Calculated properties

- CaAlTiN₃ (space group P2₁, #4): DFT-HSE06 net magnetization 0.00 μB per atom